Crystal & Functional & Remark & Result \\
\hline
NbIr(110) [P4/mmm]/CdSe(100) [F$\bar{4}$3m] junction & r2SCAN+rVV10 & - & shortest nearest-neighbor distance across the interface 2.54 Å; interface dipole barrier -0.889 eV \\
Sn(101) [I4$_{1}$/amd]/Y$_{2}$SiO$_{5}$(20$\bar{1}$) [C2/c] stack & r2SCAN+rVV10 with HSE06 band edges & this method failed a lab check: a barrier's change between two metals on one substrate & n-SBH 2.17 eV; p-SBH 4.39 eV \\